Computed values

According to DFT (r2SCAN), an In atom (bonded to 7 O; to 6 O without the defect; 2.57 Å from the defect) at interstitial H (charge -1; as a hydroxyl; nearest metals In at 2.6 Å, Zn at 2.6 Å, Ga at 2.7 Å, In at 2.7 Å and In at 2.7 Å) in amorphous InGaZnO4 (remark: such values missed their lab check, which had only other elements; a learned potential made the glass; metals trap two of the electrons, and in HSE06 such forms are almost never as stable as charge +1) has a C_Q (e²qQ/h) of ¹¹⁵In of -287 MHz and an EFG asymmetry parameter η of 0.88.